Calculated properties

[GGA-PBEsol] HfGeO4 (C2221): calculated smallest direct gap = 4.644 eV
[EAM (force field)] Fe2Co (P-3m1), +1.5% biaxial strain in the (0001) plane: energy relative to the unstrained cell = 6.134 meV/atom, mean in-plane stress, positive in tension = 5.559 GPa
[PET-OMat-S (machine-learned potential)] beta-molybdenum monoboride (No. 63) (remark: without LO-TO splitting): top optical phonon = 649 cm⁻¹
[r²SCAN] GaAl4N5 (No. 71): mean electron mass = 0.55 electron masses
[PET-MAD-S 1.6 (machine-learned potential)] Ca2AsF (No. 59): energy of formation = -2.42 eV per atom
[HSE06+BSE] RbKAgNbO4 (No. 82): binding energy of the lowest direct exciton = 1.238 eV, energy of the lowest bright exciton = 3.040 eV, refractive index at 589 nm with excitons = 1.865
[HSE] Sn4GeSi3 (No. 8) (remark: doubtful): mean electron mass = 0.07 electron masses
[PET-MAD-S 1.6 (machine-learned potential)] NbRh2Al3 (P4/mmm) (remark: without LO-TO splitting): top optical phonon = 385 cm⁻¹
[TASK] Sc3In2GaN6 (No. 10): calculated smallest direct gap = 1.527 eV
[GGA-PBEsol] CaMgAgY (No. 216), ε_[110] = +3.6%, uniaxial: lowest optical phonon at the zone centre (negative if imaginary) = 57.68 cm⁻¹
[N12] TaNbAs2O10 (No. 38) (remark: doubtful: it includes the strain energy of another functional's geometry): energy of formation = -1.89 eV per atom
[optB86b-vdW] Ni2Ga2Al (No. 164), (0001) biaxial strain, ε = +1%: volume = 13.9 Å³ per atom
[HSE] V2S5 (vanadium(V) sulfide) (No. 15): net moment = 0.57 μB per atom
[PET-OMat-S (machine-learned potential)] TiAl3Co4 (Im-3m): bulk modulus = 172 GPa
[GGA-PBEsol] TiTaWRh (No. 216): mean Fermi velocity = 3.849 10⁵ m/s, Drude plasma energy (mean over directions) = 3.425 eV, resistivity times mean free path, ρλ (mean over directions) = 19.87 10⁻¹⁶ Ω m²
[r²SCAN] TiAl3-type TaPd3, ε_[100] = +2.4%, uniaxial: lowest optical phonon at the zone centre (negative if imaginary) = 118.1 cm⁻¹